{"formula": "MgRhSi2(010) surface", "sg": "Cmcm", "case": "slab thickness = 13.4 Å", "xc": "r2SCAN+D3(BJ)-ATM", "work function [eV]": 3.7}
{"formula": "HfZrTi2As2", "sg": "Cmcm", "xc": "PBEsol", "longitudinal speed of sound in a polycrystal [km/s]": 5.498, "transverse speed of sound in a polycrystal [km/s]": 3.015, "elastic Debye temperature [K]": 389.1}